Simulation summary

With r²SCAN+D3(BJ), we obtain for Ga2Sb2S3Te3 in R-3m (remark: without LO-TO splitting) a maximum zone-center phonon frequency (no LO-TO splitting) of 272 1/cm.
Calculations on BaMg2SbBi in P3m1 with GGA-PBEsol (remark: without LO-TO splitting) yield a maximum zone-center phonon frequency (no LO-TO splitting) of 232 1/cm.
Calculations on CaNiRuSi₂ in I4̄m2 (lattice parameters set to CaPdRuSi₂ values) with HSE (remark: without LO-TO splitting) yield a maximum zone-center phonon frequency (no LO-TO splitting) of 367 1/cm.
With GGA-PBEsol, we obtain for HfTa₂O₇ in Pa3̄ (remark: without LO-TO splitting) a maximum zone-center phonon frequency (no LO-TO splitting) of 1002 1/cm.
With r²SCAN, we obtain for BaLaNiO₄ in I4mm (remark: without LO-TO splitting) a maximum zone-center phonon frequency (no LO-TO splitting) of 522 1/cm.
Calculations on MoPt₂ in Immm ((100) plane strained biaxially by +0.8%) with PET-OMat-S (machine-learned potential) (remark: without LO-TO splitting) yield a maximum zone-center phonon frequency (no LO-TO splitting) of 173 1/cm.
With r²SCAN+D3(BJ), we obtain for ordered In₀.₂₅Ga₀.₇₅P in P3m1 ((101̄0) plane strained biaxially by -3.6%) (remark: without LO-TO splitting) a maximum zone-center phonon frequency (no LO-TO splitting) of 419 1/cm.
Calculations on Y₂CuAgSn in Amm2 with r²SCAN (remark: without LO-TO splitting) yield a maximum zone-center phonon frequency (no LO-TO splitting) of 187 1/cm.
Calculations on Sc2In2S in R-3m (-1.5% uniaxial strain along [11-20], other dimensions held) with GGA-PBEsol (remark: without LO-TO splitting) yield a maximum zone-center phonon frequency (no LO-TO splitting) of 382 1/cm.
Calculations on CaMg₂Pd₃ in P4/mmm with GGA-PBEsol (remark: without LO-TO splitting) yield a maximum zone-center phonon frequency (no LO-TO splitting) of 289 1/cm.
With r²SCAN, we obtain for RbNaCdF6 in P312 (remark: without LO-TO splitting) a maximum zone-center phonon frequency (no LO-TO splitting) of 456 1/cm.
With N12, we obtain for HfAlSi in P3212 (remark: without LO-TO splitting) a maximum zone-center phonon frequency (no LO-TO splitting) of 334 1/cm.